Computed values

## Na2Sb2SeS3 in Pm, #6
HSE06 hybrid DFT results
onset of strong absorption (10 per μm): 2.521 eV
reflectance at 589 nm: 29.15 %
refractive index at 589 nm: 3.345
extinction coefficient at 589 nm: 0.079
refractive index at 193 nm: 1.639
extinction coefficient at 193 nm: 2.016

## Y2GeSb in Cmcm, (001) surface, 4.1 Å film
DFT-LDA results
remark: doubtful: it includes the strain energy of another functional's geometry
surface energy: 1.17 J/m²

## (100) PtTe5 surface in P2/m, #10, 20.4 Å slab
vdW-DF3-opt2 results
work function: 5.04 eV

## (100) Ru2CuAl3 surface in Pmma, #51, 10.4 Å slab
r2SCAN meta-GGA results
density of states within about 0.2 eV of the Fermi level: 0.602 states/eV per atom